Al2CO [R-3m, rhombohedral], +2.25% biaxial strain in the (10-10) plane, other dimensions held; r2SCAN; mean nearest-neighbor separation: 1.973 angstrom; shortest Al nearest-neighbour distance: 1.932 angstrom; longest Al–neighbour distance in the first coordination sphere: 2.243 angstrom
zinc-blende CdTe, +1.5% shear strain between [110] and [001]; r2SCAN; mean nearest-neighbor separation: 2.836 angstrom; shortest Te nearest-neighbour distance: 2.836 angstrom; longest Te–neighbour distance in the first coordination sphere: 2.844 angstrom